Calculated properties

* rhombohedral PbSnSSe (R-3m, no. 166), biaxial ε_∥ = -3%, (0001) plane: r2SCAN meta-GGA strain normal to the (0001) plane 3.061 %
* tetragonal Mg4SSe2Te (P-4m2, no. 115): PET-MAD-S 1.6 (machine-learned potential) volume 27 Å³ per atom